DFT-LDA run on Al2NP (R3m), -3.6% biaxial strain in the (0001) plane finished: volume per atom = 14.0 Å³/atom